CrV2S4 (P-1) / HSE06 hybrid DFT / magnetic moment 0.0 μB per atom
La2Zr2S7 (Fd-3m) / r2SCAN meta-GGA / G_VRH 34.50 GPa / Young's modulus (Voigt–Reuss–Hill average) 90.50 GPa / second-order elastic constant C11 131.8 GPa / second-order elastic constant C12 54.23 GPa / second-order elastic constant C44 31.92 GPa
CoVO4 (Cmmm) / DFT (PBEsol) / ΔHf -1.8 eV/atom
Sn2NbTe4 (C2/m), on the lattice of Ti2NbTe4 / DFT (PBEsol) / D(E) averaged from about 0.2 eV below to about 0.2 eV above EF 0.662 states/eV per atom
ordered In0.625Ga0.375As (C2/m) / SevenNet-0 (machine-learned potential) / incompressibility 65 GPa
MnMoS4Cl (P4/nmm) / r2SCANh / magnetic moment 0.0 μB per atom
chrome carbide (Cmcm), +2.4% uniaxial strain along [010], other dimensions held / HSE12 / calculated energy gap 0.0 eV; vs experimental value: unstrained Cr3C2 (Pnma): band gap = 0 eV (metallic, no gap)
MgKCl3 (R-3) / HSE06 hybrid DFT / ΔHf -2.0 eV/atom
β′-MoO3 (P21/c) / r2SCAN meta-GGA / effective mass of electrons 0.50 m₀
Sc2TaC2 (C2/c), -1% biaxial strain in the (001) plane / DFT (PBEsol) / calculated energy gap 0.0 eV
zinc-blende BeS (F-43m), +2% biaxial strain in the (001) plane, other dimensions held / r2SCAN meta-GGA / effective mass of electrons 0.38 m₀
FePdSe4 (P21/c) / r2SCAN meta-GGA / atomic volume 18 Å³ per atom
L10 NiPt (P4/mmm), +4.5% shear strain between [001] and [100] / r2SCAN+rVV10 / magnetic moment 0.6 μB per atom; vs experimental value: unstrained NiPt (disordered, Fm-3m): saturation moment per atom = 0.25 μB (disordered, vibrating sample magnetometer)
CoTeMoO6 (P21212) / r2SCAN+rVV10 (remark: not the ground state) / magnetic moment 0.3 μB per atom
DyFe3B2 (P6/mmm) / PBEsol+SOC (remark: doubtful: a reported test of magnetic order or of stability may not show what is said of it) / magnetic moment 1.2 μB per atom
In4Al3P4As3 (R3m) / r2SCAN meta-GGA / ΔHf -0.5 eV/atom